DFT results

According to HSE06 hybrid DFT, the F dopant at the O site of amorphous In-Ga-O with cation ratio In:Ga = 1:1 (on a threefold-coordinated O site with Ga (1.88, 1.90 Å) and In (2.18 Å) neighbors in the pristine host) (remark: a learned potential made the glass; not checked against measurements; one site in one model; one of its charges may have a lower form; a lower form exists; may include the glass's own relaxation; it settled at another place or with other bonds) has a transition level (+/−) below E_c of -0.94 eV.
According to r²SCAN+rVV10, a single Co adatom on Ru(0001) with Pt in a quarter of its top layer (remark: the added element's arrangement is assumed) has a shortest distance to an Ru atom at the most stable adsorption site of 2.42 Å, a z_ad − z_top(clean) at the lowest-energy site of 1.66 Å, a Bader charge in the most favourable adsorption site of 0.27 e and a Hirshfeld spin moment (absolute value) of the adsorbed atom at its global-minimum adsorption site of 2.18 Bohr magnetons.
At the r²SCAN+rVV10 level, the band of the Si-N stretch of NH bonded to Hf and Si (one mode per cell) at the reacting site after the step N-H* + Hf(NMe2)4 → N-Hf(NMe2)3* + HNMe2 on (0001) face of beta-Si3N4 carrying 6.0 NH2 sites and 6.0 NH sites per nm² (in-plane cell area of 1.5 nm²) (remark: the product may have lower forms) shows a mean bond distance of the stretching bonds of 1.701 Å, a k_∥ (Cartesian, interatomic, along the bond) of 21.3 eV/Å² and a fraction of the band's vibrational character from the assigned motion of 55 %.
According to HSE06 on r²SCAN geometries, an O atom (bonded to 4 Zn at 1.94 to 2.05 Å) in amorphous indium zinc oxide with an atomic In:Zn ratio of 1:5 (melt-quench model no. 4, without defects) (remark: such values missed their lab check; a learned potential made the glass) has a ¹⁷O C_Q of 4.44 MHz.
At the r²SCAN molecular dynamics level, the recoil ejection of Cl from the surface of amorphous HfO2 with 6.7 OH per nm², then modified (OH replaced by Cl: 5.0 per nm²) (kick along the outward normal to the Cl atom, which has 3 Cl-Hf bonds to the surface and lies 2.01 Å below the highest atom, 1.19 nm² cell at 0 K) (remark: not checked against measurements; a learned potential made the glass) shows an estimated outward kinetic energy of the ejected Cl atom after a recoil of 8.2 eV of 0.95 eV.
According to HISS, B on Si's site near the interface of Si4O5N2 on Si(001) (1.5 Å into the amorphous Si4O5N2 from interface 2, at a site bonded to 1 N + 3 O) (remark: one site in one model; shallow levels aren't counted) has a stable charge state throughout the Si band gap of -1 e.
According to ωB97M-V/C-PCM//B3LYP-D4, aqueous-phase oxidation of the Ge-Ge bond of Ge(OH)3-GeH3 (Ge cluster model) by H2O2 + NH3 (+3 explicit H2O, [preassociated etchant] = 1 M, stepwise oxidation) (remark: this method missed its lab check) has a ΔG(separated reactants → reactant complex) at 25 °C of 18.4 kJ/mol, an activation free energy ΔG‡ from the isolated reactants to TS1 at 25 °C (H transfer with formation of the Ge-O bond) of 37.3 kJ/mol, a relative Gibbs energy of the intermediate adduct (25 °C, separated reactants taken as zero) of 30.2 kJ/mol and a ΔG of the product complex vs. separated reactants (25 °C) of -328.5 kJ/mol.
According to ωB97M-V/SMD//B3LYP-D4, Ge silicate Ge-O scission by H2O2(aq) (cluster model GeF3-OSi(OH)3, no O-O scission) (3 extra explicit H2O, [etchant] = 1 M, associative pathway) (remark: this method missed its lab check) has a ΔG(separated reactants → reactant complex) at 25 °C of 18.5 kJ/mol, a G(first intermediate, adduct) − G(separated reactants) at 25 °C of -22.6 kJ/mol, a Gibbs energy at 25 °C of the second transition state, where the germanium–oxygen bond forms, referenced to infinitely separated reactants of -10.1 kJ/mol, a Gibbs free energy change from the separated reactants to the second intermediate, an adduct, at 25 °C of -33.5 kJ/mol, a G(TS3, 2 H transfers) − ΣG(isolated reactants) at 25 °C of -10.9 kJ/mol and a G(INT3, adduct) − G(separated reactants) at 25 °C of -22.3 kJ/mol.
According to r2SCAN meta-GGA, W(Re) Σ3 (111)/[1-10] symmetric tilt grain boundary, bcc W host with Re at the boundary (areal solute density 1/0.70 nm⁻²) (remark: not checked against measurements) has a solute segregation energy at the fracture surface, lowest-energy site of both surfaces, relative to a substitutional site in bulk W (negative means attraction to the surface) of -0.60 eV.
At the r2SCAN meta-GGA level, an Al vacancy in the near-interface region of SiO2 on polar-face Al0.25Ga0.75N (interface 1, metal-polar (0001) surface of Al0.25Ga0.75N adjoining SiO2: site 5.9 Å within Al0.25Ga0.75N, bonded to 4 N) (remark: one site in one model; the defect moves or rebonds away from this site; not converged with the cell's size; a broken-symmetry spin state; the same calculation in HSE06 missed its lab check) shows a Hubbard U of the defect level, U_eff, with q = +1 as the middle charge state of -0.06 eV.
According to rev-vdW-DF2, SiHI2 on Co/Si-terminated CoSi(100) with preadsorbed acac (2.6 nm⁻²) (1.56 nm² cell, acac: acetylacetonate) (remark: this method missed its lab check on clean surfaces) has an energy of formation from HI(g), SiH4(g) and H2(g) of -2.42 eV.
At the ωB97M-V/C-PCM//B3LYP-D4 level, Si nitride Si-N bond cleavage by HF2⁻ (SiF3-NHSiH3 cluster, aqueous phase) (microsolvated with 1 extra H2O, 1 mol·L⁻¹ etchant, associative (via adduct)) (remark: this method missed its lab check; with so few waters the separated reactants lie too high, so the etchant seems too reactive) shows a ΔG(separated reactants → reactant complex) at 25 °C of 20.5 kJ/mol, a G(first intermediate, adduct) − G(separated reactants) at 25 °C of -24.7 kJ/mol, a Gibbs free energy of TS2 (Si–O bond formation and 2 H transfers) relative to the separated reactants at 25 °C of 11.9 kJ/mol, a Gibbs free energy change from the separated reactants to the second intermediate, an adduct, at 25 °C of -53.0 kJ/mol, a relative Gibbs energy of TS3 (Si-N scission, 25 °C, separated reactants = 0) of -33.1 kJ/mol and a ΔG of the product complex vs. separated reactants (25 °C) of -61.7 kJ/mol.
At the DFT (PBEsol) level, the band of the O-H stretch of OH bonded to Ga (mixed with the O-H stretch of OH bonded to In and Zr; one mode per cell) at the reacting site after the step O-ZrCl3* + H2O → O-ZrCl2(OH)* + HCl (earlier: ZrCl4 binds at O-H and loses Cl as HCl) on amorphous InGaZnO4 surface with 6.9 OH groups per nm² (in-plane cell area of 1.2 nm²) (remark: not checked against measurements; one small patch, and a learned potential made the glass; other bonds also changed, which the equation doesn't show; the product may have lower forms) shows an infrared band strength per cell for out-of-plane polarisation of 16 km/mol.
According to LAK on r²SCAN geometries, La_Sr-doped cubic SrTiO3 (Pm-3m) at 12.5% Sr-site occupancy (2.1×10^21 cm^-3) (without spin-orbit coupling, periodic arrangement of neutral dopant atoms, undoped bulk r2SCAN cell dimensions) (remark: the same calculation in HSE06 missed its lab check; forms that distort the whole host were lower) has a calculated ΔE_g on doping (host-like band edges) of 0.232 eV.
At the PBEsol ΔSCF on r²SCAN+rVV10 geometries level, a Ga atom (in C2H6Ga; bonded to 2 C, and to As of the surface) of reacted GaMe3 (split into C2H6Ga (on As) and CH3 (on Ga)) on pristine In0.5Ga0.5As(110) (adsorption density 0.69 nm⁻²) (remark: not checked against measurements; the alloy is an ordered stand-in; other products may be lower) shows a XPS shift ΔE_B of Ga 2p3/2 relative to Ga with 3 C neighbours in trimethylgallium vapour of -1.01 eV.
According to HSE06 on r²SCAN geometries, an O atom (bonded to 1 Ga and 3 Zn; 3.61 Å from the defect) at an O vacancy holding one H (charge +1; as H on metal; the missing O was bonded to 1 Ga and 3 Zn; nearest metals Zn at 2.0 Å, Zn at 2.0 Å, Ga at 2.1 Å, Zn at 2.1 Å and Ga at 3.2 Å) in amorphous gallium zinc oxide with an atomic Ga:Zn ratio of 1:1 (remark: such values missed their lab check; a learned potential made the glass; the sign means little, as η is near 1) has a ¹⁷O C_Q of -2.94 MHz.